silicon (110) surface, fully hydrogen-terminated with one H per top Si atom, after adsorbing 1.6 HF per nm², removal of one surface atom as SiHF2(g), 1.25 nm² cell / RPBE//r2SCAN+rVV10 (remark: not checked against measurements; a rebuilt layer, which a real surface needn't reach; an upper bound) / ΔE$_{rem}$ (minimum over sites found, any ligands supplied by the surface): 2.43 eV